yttrium magnesium nitride Y3MgN (#221) by r2SCAN+rVV10 => crystallographic density Dx 4.39 g/cm^3, energy relative to competing phases 5 meV/atom, cohesive energy (E_coh) 4.78 eV/atom, Fermi-level density of states 0.79 per eV per atom